Calculated properties

orthorhombic V2RuPt (space group #47), SL with (m, n) = (2, 2) by DFT (r2SCAN) -> mean bond length at the Ru site for 12-fold coordination 2.668 Å